Within optPBE-vdW, the point defect Sn_Al in BiAlLa₆ (space group P4/mmm, no. 123) (1 out of 4) is found to have a density of states N(E) averaged over approximately E_F ± 0.4 eV of 1.295 states/eV per atom.